First-principles data

HSE06 at r2SCAN's lattice gives Hf on Si's site next to Mg on Si's site in beta-Si3N4 in P63/m (charge -1, C1 but nearly Cs symmetry) an average Mg–N bond length over 3 bonds to the defect Mg of 1.920 angstrom.